Calculated properties

Q: What does vdW-DF2 give for the (100) VCr7 surface (I4/mmm, tetragonal) (slab thickness = 4.0 Å) (remark: doubtful: it includes the strain energy of another functional's geometry)?
A: The surface energy per unit area is 2.68 J/m2.

Q: What does PBEsol+DMFT give for TiNb2Cu (P4mm, tetragonal)?
A: The long-time d-shell moment in the paramagnet (maximum over sites) is 0.157 μ_B, the largest instantaneous d-electron local moment is 1.769 μ_B and the quasiparticle mass enhancement 1/Z is 1.134.

Task: estimate the r²SCAN+D4 result for a (101)-oriented surface of Sr3Al2O6 (tristrontium aluminate) (I4/mmm, tetragonal) (slab thickness = 3.7 Å).
Answer: ionization potential (IP) 5.06 eV

Q: What does hybrid DFT (HSE06) give for the (010) InGa2AlO6 surface (C2/c, monoclinic) (slab thickness = 9.0 Å)?
A: The surface energy per unit area is 1.19 J/m2.